Simulation summary

1. elementary step RuCl2(CO)3* → RuCl2(CO)2* + CO* on Ru(0001) at an Cl precoverage of 3.9 nm⁻², 1.02 nm² cell: RPBE//rev-vdW-DF2 (remark: the saddle has no imaginary mode on a rigid slab; the layer rearranges into a higher form than its reference, and a lower one may exist) coverage-induced shift of the transition-state energy from its clean-surface value, both relative to the gas phase 1.20 eV
2. reaction MoO2(acac)2* → MoO2(CH3C(O)CHC(CH2)O)(acac)* + H* on Mo(321) precovered with 5.4 CH3 per nm², 1.67 nm² cell, acac: acetylacetonate: rev-vdW-DF2 (remark: this method missed its lab check on clean surfaces' barriers; a stray imaginary mode, so a lower structure may lie near; the layer rearranges into a higher form than its reference, and a lower one may exist; the search may have missed a lower arrangement of the layer; the clean surface was searched harder than the layer; it binds differently on the clean surface) coverage-induced shift of the transition-state energy from its clean-surface value, both relative to the gas phase 2.39 eV